{"compound": "BaCu(CO3)F2", "space_group": "P63/m", "method": "DFT (r2SCAN)", "C–O nearest-neighbor distance [Å]": 1.28, "Cu–F nearest-neighbor distance [Å]": 1.89, "Ba–F nearest-neighbor distance [Å]": 2.88}